First-principles data

DFT-PBEsol run on Co2Pd6Ni (Fmmm), -1.5% biaxial strain in the (001) plane finished: average volume per atom = 13.1 Å^3/atom